DFT results

DFT-r2SCAN predicts that In5N2P3 (space group Cm) (-1% biaxial strain in the (11-20) plane) has an a of 6.708 Å, a unit-cell parameter b of 3.946 Å, a c-axis length of 16.18 Å, a mass density of 5.441 g/cm³, an avg. NN distance rNN of 2.313 Å and a d_min(P–first shell) of 2.469 Å.
Experiment gives unstrained AlSb (F-43m) a density of 4218 kg/m³ (298 K). DFT-PBE gives wurtzite aluminium antimonide ((112̄0)-plane biaxial strain: +0.5%) an a of 4.408 Å, a c-axis length of 7.268 Å, a mass density of 4.056 g/cm³, an avg. NN distance rNN of 2.699 Å, a d_min(Al–first shell) of 2.699 Å and a d_max from Al to its first coordination shell of 2.716 Å.
rev-vdW-DF2 gives CdGe₂I₆ (space group P3̄m1) an a of 4.244 Å, a c-axis length of 20.72 Å, a mass density of 5.236 g/cm³, an avg. NN distance rNN of 3.016 Å, a d_min(Ge–first shell) of 3.019 Å and a d_max from Ge to its first coordination shell of 3.021 Å.
rev-vdW-DF2 gives Mo₄S₅SeTe₂ (space group P3m1) ((0001)-plane biaxial strain: -3%) an a of 3.175 Å, a c-axis length of 26.02 Å, a mass density of 6.422 g/cm³, an avg. NN distance rNN of 2.462 Å, a d_min(Mo–first shell) of 2.391 Å and a d_max from Mo to its first coordination shell of 2.707 Å.
rev-vdW-DF2 predicts that Pb3Si3C4Ge2 (space group P3m1) has an a of 3.411 Å, a c-axis length of 21.19 Å, a mass density of 6.994 g/cm³, an avg. NN distance rNN of 2.151 Å, a d_min(Si–first shell) of 1.877 Å and a d_max from Si to its first coordination shell of 2.460 Å.
Experiment gives LuTaO4 (phase not stated) a density of 9.75 g/cm³. DFT-PBE gives fergusonite lutetium orthotantalate (space group C2/c) an a of 6.940 Å, a unit-cell parameter b of 10.88 Å, a c-axis length of 5.050 Å, a mass density of 9.700 g/cm³, an avg. NN distance rNN of 1.968 Å and a lattice angle β of the conventional cell of 131.1 deg.
r2SCAN+rVV10 predicts that Ge3SiC2 (space group P3m1) has an a of 3.045 Å, a c-axis length of 11.45 Å, a mass density of 4.875 g/cm³, an avg. NN distance rNN of 1.976 Å, a d_min(Ge–first shell) of 1.975 Å and a d_max from Ge to its first coordination shell of 2.513 Å.
DFT-PBEsol gives O₅SnW (space group Pmm2) an a of 3.764 Å, a unit-cell parameter b of 7.426 Å, a c-axis length of 6.395 Å, a mass density of 7.107 g/cm³ and an avg. NN distance rNN of 1.911 Å.
DFT-PBE gives GeC (space group Pm) (+0.5% uniaxial strain along [100]) an a of 5.041 Å, a unit-cell parameter b of 2.812 Å, a c-axis length of 7.490 Å, a mass density of 5.556 g/cm³, an avg. NN distance rNN of 1.829 Å and a d_min(Ge–first shell) of 2.039 Å.
DFT-PBEsol predicts that lithium bismuthate (space group R3̄c) (at 2 GPa) has an a of 5.368 Å, a c-axis length of 14.12 Å, a mass density of 7.459 g/cm³, an avg. NN distance rNN of 1.933 Å, a d_min(Bi–first shell) of 2.102 Å and a d_max from Bi to its first coordination shell of 2.102 Å.
DFT-PBE gives AsNbPTa (space group Imm2) an a of 3.375 Å, a unit-cell parameter b of 3.432 Å, a c-axis length of 11.58 Å, a mass density of 9.398 g/cm³, an avg. NN distance rNN of 2.562 Å and a d_min(As–first shell) of 2.610 Å.
In the lab, Sn3N4 (γ, spinel, Fd-3m) shows a density of 7.42 g/cm³. DFT-PBEsol gives β-tritin tetranitride (initial symmetry P63/m) an a of 8.832 Å, a c-axis length of 3.436 Å, a mass density of 5.897 g/cm³, an avg. NN distance rNN of 2.030 Å and a minimum distance from Sn to any other atom of 2.025 Å.
DFT-PBEsol gives As₃In₄Sb (space group Cm) (uniaxial strain ∥ [100]: -0.8%) an a of 14.42 Å, a unit-cell parameter b of 4.388 Å, a c-axis length of 7.616 Å, a mass density of 5.638 g/cm³, an avg. NN distance rNN of 2.649 Å and a d_min(In–first shell) of 2.615 Å.
DFT-PBEsol gives CN₂Nb₂Ti (space group Imm2) an a of 3.066 Å, a unit-cell parameter b of 4.338 Å, a c-axis length of 9.299 Å, a mass density of 7.351 g/cm³, an avg. NN distance rNN of 2.145 Å and a d_min(Nb–first shell) of 2.170 Å.
rev-vdW-DF2 predicts that MgPbSSe (space group Pm) (at 4 GPa) has an a of 4.024 Å, a unit-cell parameter b of 4.015 Å, a c-axis length of 11.35 Å, a mass density of 6.204 g/cm³, a d_min(Mg–first shell) of 2.655 Å and a relative volume variation of -7.528 %.
DFT-PBE gives CGe₃Si₃Sn (space group Cm) ((001)-plane biaxial strain: -2.25%) an a of 7.573 Å, a unit-cell parameter b of 7.507 Å, a c-axis length of 6.578 Å, a mass density of 4.638 g/cm³, an avg. NN distance rNN of 2.144 Å and a d_min(Ge–first shell) of 2.374 Å.
DFT-PBE gives Cd₄Mn₄Tm₃ (space group Immm) an a of 4.729 Å, a unit-cell parameter b of 6.718 Å and a c-axis length of 14.81 Å.
DFT-PBE gives FeNiO₄Zn (space group Imma) an a of 5.804 Å, a unit-cell parameter b of 5.826 Å, a c-axis length of 8.360 Å, a mass density of 5.731 g/cm³, an avg. NN distance rNN of 1.923 Å and a d_min(Ni–first shell) of 1.976 Å.
DFT-r2SCAN gives Al₂Au₂Th (space group P4/nmm) ((110)-plane biaxial strain: +1.5%) an a of 4.400 Å, a c-axis length of 10.57 Å, a mass density of 11.04 g/cm³, an avg. NN distance rNN of 2.709 Å, a d_min(Th–first shell) of 3.302 Å and a d_max from Th to its first coordination shell of 3.467 Å.
DFT-PBEsol gives Mn2OS (space group P-6m2) (at 10 GPa) an a of 2.914 Å, a c-axis length of 5.503 Å, an avg. NN distance rNN of 2.157 Å and a Mn-site bond length averaged over the 8 nearest neighbours of 2.318 Å.
In the lab, HfC (Fm-3m) shows a = 4.619 Å (NaCl type, 293 K) and a density of 12.3 g/cm³ (rocksalt, 298 K). DFT-PBE gives rock-salt hafnium(IV) carbide an a of 4.657 Å, a mass density of 12.53 g/cm³, an avg. NN distance rNN of 2.328 Å, a d_min(Hf–first shell) of 2.328 Å and a d_max from Hf to its first coordination shell of 2.328 Å.
Experimentally, unstrained Hf3N2 (ε, R-3m) has a = 3.206, c = 23.26 Å (X-ray powder diffraction). DFT-r2SCAN gives eta-Hf3N2 (space group R-3m) (+1% biaxial strain in the (0001) plane) an a of 3.240 Å, a c-axis length of 23.17 Å, a mass density of 13.32 g/cm³, an avg. NN distance rNN of 2.277 Å, a d_min(N–first shell) of 2.258 Å and a d_max from N to its first coordination shell of 2.306 Å.
DFT-PBEsol gives Pb3SiGe4 (space group P3m1) (+0.75% uniaxial strain along [1-100]) an a of 4.339 Å, a c-axis length of 14.20 Å, a mass density of 6.779 g/cm³, an avg. NN distance rNN of 2.571 Å, a d_min(Ge–first shell) of 2.445 Å and a d_max from Ge to its first coordination shell of 2.695 Å.
As measured, unstrained LiCoO2 (layered α-NaFeO2 type (HT), R-3m) has a = 2.816, c = 14.05 Å (powder, hydrothermally synthesised, XRD). As measured, unstrained LiCoO2 (α-NaFeO2 type, R-3m) has a density of 5.1 g/cm³ (theoretical (X-ray) density). DFT-PBEsol gives layered lithium cobalt dioxide (uniaxial strain ∥ [0001]: +4.5%) an a of 2.798 Å, a c-axis length of 14.42 Å, a mass density of 4.989 g/cm³, an avg. NN distance rNN of 1.965 Å, a d_min(O–first shell) of 1.912 Å and a d_max from O to its first coordination shell of 2.125 Å.
DFT-PBEsol predicts that Al₄NiRu (space group I4/mmm) ((001)-plane biaxial strain: -1.5%) has an a of 5.840 Å, a c-axis length of 5.449 Å, a mass density of 4.785 g/cm³, an avg. NN distance rNN of 2.473 Å, a d_min(Ni–first shell) of 2.473 Å and a d_max from Ni to its first coordination shell of 2.724 Å.
PBE+D3(BJ) gives BiSb₃Se₃Te₃ (space group R3m) an a of 4.177 Å, a c-axis length of 57.92 Å, a mass density of 6.796 g/cm³ and an avg. NN distance rNN of 2.945 Å.
DFT-PBEsol predicts that Al₃Ga₂N₆Y (space group P3m1) ((0001)-plane biaxial strain: -1.2%) has an a of 2.976 Å, a c-axis length of 14.79 Å, a mass density of 5.760 g/cm³, an avg. NN distance rNN of 2.089 Å, a d_min(Y–first shell) of 2.290 Å and a d_max from Y to its first coordination shell of 2.292 Å.
Experiment gives Zn (P63/mmc) at ambient pressure a = 2.66, c = 4.93 Å. Experiment gives Zn (hcp, P63/mmc) at ambient pressure a density of 7100 kg/m³ (293 K). DFT-PBEsol gives hexagonal close-packed zinc metal (at 8 GPa) an a of 2.564 Å, a c-axis length of 4.623 Å, a mass density of 8.251 g/cm³, an avg. NN distance rNN of 2.564 Å, a d_min(Zn–first shell) of 2.564 Å and a d_max from Zn to its first coordination shell of 2.745 Å.
DFT-PBEsol predicts that O₆Pb₂ScTa (space group Amm2) ((010)-plane biaxial strain: +1.2%) has an a of 8.183 Å, a unit-cell parameter b of 5.717 Å, a c-axis length of 5.909 Å, a mass density of 8.847 g/cm³, an avg. NN distance rNN of 2.042 Å and a d_min(Sc–first shell) of 2.002 Å.
DFT-PBE predicts that MnHgPb (space group P-43m) has an a of 6.653 Å.
DFT-PBE predicts that Au₃CuSn₄ (space group C2/m) ((001)-plane biaxial strain: -1%) has an a of 13.17 Å, a unit-cell parameter b of 4.341 Å, a c-axis length of 7.596 Å, a mass density of 10.41 g/cm³, an avg. NN distance rNN of 2.750 Å and a d_min(Cu–first shell) of 2.632 Å.
DFT-PBEsol predicts that BiI₆InK₂ (space group Fm3̄m) (at 1.5 GPa) has an a of 12.01 Å, a mass density of 4.466 g/cm³, an avg. NN distance rNN of 3.250 Å, a d_min(I–first shell) of 3.001 Å, a d_max from I to its first coordination shell of 3.002 Å and a relative volume variation of -7.790 %.